Compound & Space group & System & expt. & Theory & Result \\
\hline
hexagonal lithium bromide & P6$_{3}$/mmc, no. 194 & - & LiBr (NaCl structure, Fm-3m): electronic permittivity 3.16 (290 K) & GGA-PBE & lowest Γ-point phonon frequency excluding acoustic modes (imaginary reported as negative) 70.09 cm^-1; mean high-frequency relative permittivity 3.439 \\
cubic lithium monosilicide & Fd$\bar{3}$m, no. 227 & - & - & AM05 & DOS near E$_{F}$ (about ±0.2 eV) 0.425 states/eV per atom \\
aluminum monoselenide & - & free-standing 2D crystal & - & r²SCAN+SOC & calculated band gap 2.28 eV \\
trigonal SnGe$_{3}$Si$_{8}$ & P3m1, no. 156 & +2% uniaxial strain parallel to [0001] & - & SevenNet-l3i5 (machine-learned potential) & V/N 22.5 A^3/atom \\